DFT results

compound; space group; system; functional; remark; result
BiScO3; R3c; interstitial O; r2SCAN with HSE06 band edges; further charges may be stable; "transition level above valence band (0/-2) 1.55 eV; transition level below conduction band (0/-2) 2.73 eV"
triclinic Ba₃Al₄O₉; P1̄, no. 2; oxygen vacancy defect (Vac_O), 2i position, fractional coordinates 0.04, 0.79, 0.37; HSE06; further charges may be stable; "transition level above valence band (+2/+1) 3.35 eV; transition level below conduction band (+2/+1) 2.06 eV; transition level above valence band (+1/0) 3.54 eV; transition level below conduction band (+1/0) 1.88 eV"